formula; system; functional; remark; stable charge with the Fermi level at the VBM of amorphous In3GaZn2O8 [e]; stable charge with the Fermi level at the CBM of amorphous In3GaZn2O8 [e]
defect complex of an oxygen vacancy and an added sulfur atom near the a-HfO2/a-In3GaZn2O8 heterointerface; d_int = 0.1 Å (in a-HfO2, from interface #1); HISS; "one site in one model; shallow levels aren't counted; includes a wider rearrangement of the stack"; 4; 0.00